Calculated properties

According to PBE0-D3(BJ)/SMD//B3LYP-D4, the aqueous cleavage of the Si-Si bond of SiH2-Si on an edge of a ten-atom silicon cage capped with H, as on a (100) face (a cluster model of silicon), by water (helped by H3PO4) (direct reaction in 1 M etchant without forming an adduct, 3 extra explicit solvent waters) (remark: this method missed its lab check) has a Gibbs energy barrier at 25 °C (largest rise from the reactants or any minimum reached first) of 125.0 kJ/mol and a log10 of the Eyring rate per bond in s⁻¹ (25 °C, 1 mol/L of etchant) of -9.1.
According to PBEsol on HSE06 geometries, the Sc_Si–Ti_Si center in 4H-CSi (4H polytype, charge 0, spin 1/2, on the quasi-cubic site of Si and the quasi-cubic site of Si, about C1 symmetry, nucleus: Si with 4 C at 1.87 to 1.88 Å, 1.87 Å from the atom with the most spin) (remark: the isotropic part lacks core polarization) has an isotropic ²⁹Si hyperfine coupling a of 15.2 MHz and an axial ²⁹Si hyperfine coupling b (A∥ = a + 2b) of 0.62 MHz.
At the HSE06 ΔSCF on r²SCAN geometries level, an O atom (neighbours Ga at 1.77 Å (which has 4 O), Ga at 1.78 Å (4 O); 3.11 Å from the defect) at interstitial H (charge -1; as H on metal; nearest metals Ga at 1.5 Å, In at 2.5 Å, Ga at 2.8 Å, Ga at 2.9 Å and Ga at 3.2 Å) in amorphous In-Ga oxide (In:Ga = 1:5) (remark: not checked against measurements; a learned potential made the glass; usually not the lowest form at this charge; without the cell's charged background, about 0.2 eV higher per unit of positive charge) shows a core-level O 1s binding-energy shift (relative to its element's mean in the defect-free film) of -0.55 eV.
At the HSE06 on r²SCAN geometries level, an In atom (bonded to 6 O; to 5 O without the defect; 3.76 Å from the defect) at interstitial H (charge -1; as a hydroxyl; nearest metals Ga at 2.4 Å, In at 2.8 Å, Zn at 2.9 Å, Zn at 3.0 Å and Ga at 3.6 Å) in amorphous In-Ga-Zn oxide (In:Ga:Zn = 3:2:1) (remark: such values missed their lab check, which had only other elements; a learned potential made the glass; it may ionize in a larger cell; metals trap two of the electrons, and in HSE06 such forms are almost never as stable as charge +1; includes a lasting rearrangement of the glass) shows a quadrupole coupling C_Q of ¹¹⁵In of -187 MHz.
According to optB88-vdW//rev-vdW-DF2, atomic I adsorbed on Ru(0001) precovered with 1.3 hfac per nm² (1.59 nm² cell, hfac: hexafluoroacetylacetonate) (remark: the same calculation in rev-vdW-DF2 missed its lab check on clean surfaces) has an adsorption energy (negative if bound) of -3.66 eV.
According to r²SCAN+rVV10, the AbBcBbA BcCaCcB to AbBcBbA CaAbAaC sliding transition of a parallel MoSi2N4 bilayer (anion sites in capitals, lowest plane first, at a biaxial strain of +2%) (remark: not checked against measurements) has a lattice constant (fixed at the lone layer's with this strain) of 2.949 Å, a change in the electrostatic potential step (vacuum above minus below) of -322.6 mV, a switchable 2D polarization (half the magnitude of the change in the vertical dipole per area) of 1.428 pC/m, an interlayer binding energy of 26.55 meV/Å², a sliding barrier of 14.57 meV per unit cell and a sliding barrier per area of 1.935 meV/Å².
At the r2SCAN level, GaN (wurtzite), Ca content 16.7% and Zr content 16.7% of cation sites ((0001) film biaxially strained by +2%, one Ga32Ca8Zr8N48 SQS, P reversal in 48 f.u., lowest path found, path unconstrained) (remark: not checked against measurements) shows a switching barrier of 67.4 meV per formula unit.
At the HSE06-D3(BJ)//r²SCAN+rVV10 level, a neutral B atom on Ga's site in H-terminated GaN(000-1) (3/4 ML H, 1.05 nm² supercell) (remark: r2SCAN+rVV10 missed its lab check) shows a segregation energy from the sixth atomic layer to the second atomic layer (negative if favourable) of -0.95 eV and a segregation energy from the sixth atomic layer to the fourth atomic layer (negative if favourable) of -0.09 eV.
At the ωB97M-V//ωB97X-D3(BJ) level, gaseous YCl3(SMe2) (name: trichloro(dimethyl sulfide)yttrium) shows a S 3p share of the extra electron's orbital in the fragmented anion of 79 %, a C 2p share of the extra electron's orbital in the fragmented anion of 9 %, a H 1s share of the extra electron's orbital in the fragmented anion of 5 % and a root-mean-square radius of the extra electron's orbital in the fragmented anion of 1.9 Å.
According to G0W0@ωB97X-D3(BJ)//ωB97X-D3(BJ), gaseous TeEt2 (name: diethyltellurium) has a binding energy of occupied level 1 (counted from the highest, with levels of like energy grouped) of 7.6 eV.
At the DD-PBE0 on HSE06 geometries level, the Cl_O–H_i center in monoclinic O2Zr (charge -1, spin 1/2, on the O site with 3 Zr at a mean 2.09 Å, about C1 symmetry, nucleus: Zr with 6 O at 2.12 to 2.30 Å and 1 Cl at 2.47 Å, with the most spin) (remark: hardly checked against measurements for such a metal; the orbital term is left out, and may be large; the isotropic part lacks core polarization) shows an axial ⁹¹Zr hyperfine coupling b (A∥ = a + 2b) of 11.3 MHz.
According to rev-vdW-DF2, CH3/C54-TiSi2(111) (Si termination, N(CH3)2 precoverage 3.7 nm⁻²) (supercell area of 1.36 nm²) has a net Bader charge on the adsorbate of -0.65 e, a work function change on adsorption of 0.01 eV and a highest harmonic wavenumber of the adsorbate of 3059 cm-1.